Simulation summary

formula  symmetry  theory  result
Th3Si2  P4/mbm  PBEsol with the coupling to phonons  Sommerfeld coefficient 13.94 mJ/(mol K²)
NbNaN2  R-3m  r2SCAN+rVV10  cell volume per atom 11.8 Å³ per atom
ZrTiCu  Cmcm  GGA-PBE  calculated electronic band gap 0.00 eV
ordered LiIn0.5Al0.5S2  Pc  HSE  calculated minimum direct band gap 4.03 eV
FeZrSi  Pnma  GGA-PBE  net magnetization 0.00 μB/atom
CaNH  Pnma  G0W0 from r2SCAN  minimum over k of E_c(k) − E_v(k) in r2SCAN-based G0W0 4.08 eV; r2SCAN-based G0W0 direct–fundamental gap difference 0.00 eV
RbFeO2  P41212  r2SCAN+U  net magnetization 0.00 μB/atom
TiLi2SiO5  P4/nmm  r²SCAN  frequency of the lowest Γ-point optical mode -27 cm⁻¹; frequency of the highest optical mode at q = 0 neglecting LO–TO splitting 1007 cm⁻¹
CuBe  Pm-3m  r²SCAN  crystal density 6.31 g/cm^3; cohesive energy 3.96 eV atom⁻¹; N(E_F) 0.23 per eV per atom
KVO2  I-42d  r2SCAN+U  formation energy from the elements -2.17 eV atom⁻¹
Be4OF6  R3  GGA-PBE  crystal density 2.60 g/cm^3; energy above the convex hull of competing phases 72 meV/atom; cohesive energy 5.36 eV atom⁻¹
Tl2O  R-3m  r2SCAN+rVV10  net magnetization 0.00 μB/atom
AuLa2NaO4  C222  r²SCAN  crystal density 6.70 g/cm^3; cohesive energy 5.51 eV atom⁻¹
Rb3LaO6  P-62m  HSE  formation energy from the elements -1.33 eV atom⁻¹
Zr8H9  F-43m  GGA-PBEsol  net magnetization 0.00 μB/atom
BeHPO4·5H2O  P1  r2SCAN+rVV10  cell volume per atom 7.7 Å³ per atom